First-principles data

amorphous indium-gallium oxide (1:1 In:Ga), O atom (bonded to 2 In and 1 Ga; 3.24 Å from the defect) at interstitial H (charge +1; as a hydroxyl; nearest metals In at 2.7 Å, In at 2.7 Å, In at 2.9 Å, Ga at 2.9 Å and In at 3.0 Å) by r²SCAN (remark: such values missed their lab check; a learned potential made the glass) → NQCC C_Q for ¹⁷O 5.26 MHz, EFG asymmetry parameter η 0.63
amorphous oxide with a metal composition of In:Ga:Zn = 10:1:1, O atom (bonded to 3 In; 3.89 Å from the defect) at interstitial H (charge -1; as a hydroxyl; nearest metals Zn at 2.5 Å, In at 2.6 Å, In at 2.7 Å, In at 3.4 Å and In at 3.6 Å) by HSE06 on r²SCAN geometries (remark: such values missed their lab check; a learned potential made the glass; it may ionize in a larger cell; metals trap two of the electrons, and in HSE06 such forms are almost never as stable as charge +1; includes a lasting rearrangement of the glass) → NQCC C_Q for ¹⁷O 5.77 MHz
low-density non-crystalline InGaZnO4 (mass density 5.24 g/cm³), O atom (bonded to 1 In and 2 Ga; 3.36 Å from the defect) at an O vacancy holding one H (charge -1; as H on metal; the missing O was bonded to 2 In, 1 Ga and 1 Zn; nearest metals Zn at 1.8 Å, Ga at 1.9 Å, In at 2.0 Å, In at 2.6 Å and In at 3.8 Å) by LAK on r²SCAN geometries (remark: such values missed their lab check; a learned potential made the glass; it may ionize in a larger cell; metals trap two of the electrons, and in HSE06 such forms are almost never as stable as charge +1) → NQCC C_Q for ¹⁷O 5.59 MHz
amorphous oxide with a metal composition of In:Ga:Zn = 5:1:6, O atom (bonded to 4 In; 3.45 Å from the defect) at interstitial H (charge +1; as a hydroxyl; nearest metals Zn at 2.6 Å, Ga at 2.7 Å, Zn at 2.8 Å, Zn at 2.8 Å and In at 2.9 Å) by HSE06 on r²SCAN geometries (remark: such values missed their lab check; a learned potential made the glass) → NQCC C_Q for ¹⁷O -1.69 MHz